trigonal In$_{2}$NP (P3m1), (11$\bar{2}$0) facet, film thickness 9.5 Å | WC | calculated bandgap energy: 0.31 eV
monoclinic PdPtGeSi (Cm) | r²SCAN (remark: doubtful: it includes the strain energy of another functional's geometry) | E$_{form}$: -0.52 eV per atom
trigonal Zn$_{6}$S$_{4}$SeTe (P3m1) | GGA-PBE (remark: doubtful) | calculated largest spacing between adjacent energy levels near the Fermi level: 0.476 eV
rhombohedral Zr$_{2}$CN (R$\bar{3}$m), substitutional boron impurity at the carbon site, 14.3% B doping | GGA-PBE | D(E) averaged from about 0.4 eV below to about 0.4 eV above E$_{F}$: 0.258 states/eV per atom
orthorhombic ScNbH$_{2}$ (Pmmm), neutral hydrogen self-interstitial, 32-atom supercell | GGA-PBE | greatest distance moved by any host atom: 0.078 angstrom
zinc-blende ZnS | HSE06 | calculated bandgap energy: 3.47 eV [experiment: band gap 3.68 eV (zinc blende, direct, bulk)]
orthorhombic Zn$_{2}$SeTe (Pmn2$_{1}$), (100) facet, film thickness 8.3 Å | GGA-PBEsol | calculated bandgap energy: 2.09 eV [experiment: bulk ZnSe0.5Te0.5 (alloy, F-43m): band gap 2.12 eV]
CuCo2BiO4 (P-1), Mn substituting for Cu, 1 in 4 | HSE06 | total spin magnetic moment of the cell: 3.916 μ_B | largest local magnetic moment (spin contribution): 3.634 μ_B